## Fe2Al3Te2 [P2/m]
DFT (r2SCAN) results
compression modulus: 33 GPa

## HfVP [Pnma]
DFT (r2SCAN) results
compression modulus: 195 GPa

## La9Al5S21 [R3]
DFT (r2SCAN) results
compression modulus: 59 GPa

## IrAlGe [F-43m]
DFT (r2SCAN) results
compression modulus: 164 GPa

## CrTiN2 [R-3m]
DFT (r2SCAN) results
compression modulus: 280 GPa

## Y2Sc3Se5 [R-3m]
DFT (r2SCAN) results
compression modulus: 86 GPa

## Li3Hg5Bi [P-62m]
DFT (PBEsol) results
compression modulus: 39 GPa

## NiAs2O4 [P4_2/mbc]
r2SCAN+U results
compression modulus: 72 GPa

## Cs4RbSnP3 [P21/c]
r2SCAN+rVV10 results
compression modulus: 19 GPa

## Cu2BeSiS4 [Pmn21]
DFT (r2SCAN) results
compression modulus: 92 GPa

## ZnAlF5 [C2/c]
DFT (r2SCAN) results
compression modulus: 67 GPa

## KNbTe2 [P6_3/mmc]
DFT (r2SCAN) results
compression modulus: 47 GPa

## LiCu2AlS4 [I-4]
DFT (r2SCAN) results
compression modulus: 63 GPa

## MgAl2SiP4 [I-42m]
r2SCAN+rVV10 results
compression modulus: 87 GPa

## ordered Mg0.5Zn0.5O [Pmc2_1]
DFT (r2SCAN) results
compression modulus: 137 GPa

## Ca4AuTe3 [Pm-3m]
DFT (r2SCAN) results
compression modulus: 39 GPa